Simulation summary

Task: estimate the vdW-DF-cx result for an atomically thin sheet of rhombohedral GeSb2STe3 (R3m) (1 layer thick).
Answer: cleaving energy 0.50 J m-2

Q: What does PBE+D3(BJ) give for a sheet of PtNiSe2 (R3m) (4 layers)?
A: The cleaving energy is 0.88 J m-2.

Task: estimate the PET-OMat-S+D3(BJ) (machine-learned potential) result for a sheet of HfNI (R-3m) (2 layers).
Answer: cleaving energy 0.38 J m-2

Q: What does r2SCAN+D3(BJ) give for a sheet of HfZrSn2S8 (Pm) (2 layers)?
A: The cleaving energy is 0.31 J m-2.

Task: estimate the PBE+D3(BJ) result for an atomically thin sheet of monoclinic MgZnBr4 (C2/m) (layer count 2).
Answer: cleaving energy 0.22 J m-2

Task: estimate the rVV10 result for a sheet of WMoO6 (Pmc21) (3 layers).
Answer: cleaving energy 0.48 J m-2

Q: What does PBE+D3(BJ) give for an atomically thin sheet of monoclinic WMoS2Te2 (Pm) (layer count 2)?
A: The cleaving energy is 0.56 J m-2.

Task: estimate the PBE+D3(BJ) result for a sheet of PtSSe (P21/m) (3 layers).
Answer: cleaving energy 0.65 J m-2

Q: What does r2SCAN+D3(BJ)-ATM+SOC give for an atomically thin sheet of hexagonal TaSe2 (P6_3/mmc) (1 layer thick) (remark: doubtful: it includes the strain energy of another functional's geometry)?
A: The cleaving energy is 0.31 J m-2.

Q: What does PBE+D3(BJ) give for a sheet of Bi2Te2S (R3m) (3 layers)?
A: The cleaving energy is 0.54 J m-2.

Task: estimate the LDA result for an atomically thin sheet of trigonal TiSSe (P3m1) (layer count 2).
Answer: cleaving energy 0.31 J m-2

Task: estimate the PET-OMat-S+D3(BJ) (machine-learned potential) result for a sheet of Zr3TiSe8 (Pmm2) (2 layers).
Answer: cleaving energy 0.40 J m-2

Q: What does LDA give for an atomically thin sheet of rhombohedral PdBr2 (R-3m) (layer count 3)?
A: The cleaving energy is 0.34 J m-2.

Task: estimate the PBE+D3(BJ) result for an atomically thin sheet of rhombohedral Sb2Te3 (R-3m) (layer count 2).
Answer: cleaving energy 0.49 J m-2

Q: What does PBE+D3(BJ) give for an atomically thin sheet of monoclinic LiBiCl4 (C2/m) (layer count 2)?
A: The cleaving energy is 0.18 J m-2.

Task: estimate the SevenNet-0+D3(BJ) (machine-learned potential) result for a sheet of Sb2Se2Te (R3m) (2 layers).
Answer: cleaving energy 0.42 J m-2

Q: What does PBE+D3(BJ) give for an atomically thin sheet of monoclinic AlNbTe4 (P2/m) (1 layer thick)?
A: The cleaving energy is 0.52 J m-2.

Q: What does PBE+D3(BJ) give for an atomically thin sheet of monoclinic TaMoS4 (Pm) (layer count 2)?
A: The cleaving energy is 0.63 J m-2.

Task: estimate the MACE-MPA-0+D3(BJ) (machine-learned potential) result for an atomically thin sheet of monoclinic TiSn2S4Se2 (Cm) (layer count 2).
Answer: cleaving energy 0.45 J m-2

Task: estimate the SevenNet-0+D3(BJ) (machine-learned potential) result for an atomically thin sheet of trigonal PtS2 (P-3m1) (layer count 3).
Answer: cleaving energy 0.62 J m-2

Q: What does rev-vdW-DF2 give for an atomically thin sheet of hexagonal WAsBr (P6_3mc) (layer count 3)?
A: The cleaving energy is 0.73 J m-2.

Q: What does MACE-MPA-0+D3(BJ) (machine-learned potential) give for a sheet of PbZrS2F2 (P4mm) (3 layers)?
A: The cleaving energy is 1.13 J m-2.

Task: estimate the optB88-vdW result for an atomically thin sheet of black As (1 layer thick).
Answer: cleaving energy 0.47 J m-2

Q: What does PBE+D3(BJ) give for a sheet of YInTe2Cl2 (Pc) (2 layers)?
A: The cleaving energy is 0.23 J m-2.

Task: estimate the PET-MAD-S 1.6+D3(BJ) (machine-learned potential) result for an atomically thin sheet of rhombohedral AgBiAsCl (R3m) (1 layer thick).
Answer: cleaving energy 0.69 J m-2

Q: What does MACE-MPA-0+D3(BJ) (machine-learned potential) give for an atomically thin sheet of monoclinic WSeS (C2/m) (layer count 3)?
A: The cleaving energy is 0.53 J m-2.

Q: What does r2SCAN+rVV10 give for a sheet of Ge2Sb2S5 (P-3m1) (1 layer)?
A: The cleaving energy is 0.30 J m-2.

Q: What does r2SCAN+D3(BJ) give for a sheet of PdPtSTe (R3m) (1 layer)?
A: The cleaving energy is 0.83 J m-2.

Q: What does rev-vdW-DF2 give for an atomically thin sheet of 2H-WS2 (layer count 3)?
A: The cleaving energy is 0.39 J m-2.

Q: What does LDA give for a sheet of TiSnS4 (P2/m) (2 layers)?
A: The cleaving energy is 0.35 J m-2.

Task: estimate the PBE+D3(BJ) result for a sheet of Hf2PS2Cl (Pm) (1 layer).
Answer: cleaving energy 0.39 J m-2

Task: estimate the PBE+D3(BJ) result for an atomically thin sheet of monoclinic BiSbTe3 (P2_1/m) (1 layer thick).
Answer: cleaving energy 0.45 J m-2